Calculated properties

According to HSE06, AgNa2BiBr6 (R3) (on the lattice of KNa2BiBr6) has a theoretical min. direct gap of 3.741 eV. According to PBEsol, YAuO2 (R-3m) (remark: without LO-TO splitting) has a highest optical phonon frequency at Γ of 657 cm-1. At the r2SCAN level, NiCdOS (P4/nmm) (remark: without LO-TO splitting) shows a highest optical phonon frequency at Γ of 575 cm-1. At the r2SCAN level, Cu₄BP (P4/mmm) shows a ρ of 6.876 g/cm³, an average nearest-neighbor distance of 2.212 Å, a cell length a of 3.623 Å, a c-axis lattice parameter of 5.446 Å and a mean distance between the copper site and the 10 closest atoms of 2.477 Å. At the r2SCAN level, alpha-Sn (Fd3̄m) (+0.5% biaxial strain in the (110) plane) shows a DOS near EF (about ±0.2 eV) of 0.033 states/eV per atom, an E_strain of 0.506 meV/atom and a ⟨σ∥⟩ (tension positive) of 0.436 GPa. According to PBEsol, RbK4AuBi2 (R-3m) has a wavenumber of the lowest-lying optical phonon at the Brillouin zone centre (negative if imaginary) of 27.03 cm-1. According to LDA, HfCu2Zn (P4/mmm) (remark: doubtful) has an average band velocity magnitude at EF of 3.907 10⁵ m/s. According to PBEsol, CuAgAu (I4mm) has a direction-averaged ρλ of 8.569 10⁻¹⁶ Ω m², an in-plane ρλ product of 8.235 10⁻¹⁶ Ω m², a c-axis resistivity–mean free path product of 9.326 10⁻¹⁶ Ω m², a ν (Hill average) of 0.394, an aggregate compressional wave velocity VP of 3.795 km s⁻¹ and a transverse elastic wave velocity in the polycrystal of 1.587 km s⁻¹.